CrFI2 (No. 71); rev-vdW-DF2; cell volume per atom: 25.7 Å³ per atom
Ca3AlO4F (No. 140); DFT-PBEsol; cell volume per atom: 12.0 Å³ per atom